Calculated properties

Within r²SCAN, Ba₂SrY₄O₉ (barium strontium yttrium oxide) in R32 is found to have a formation energy of -3.5 eV atom⁻¹.
Within r2SCAN+U, SrNiF₆ (strontium nickel fluoride) in R3̄ is found to have a net magnetization of 0.0 μB per atom.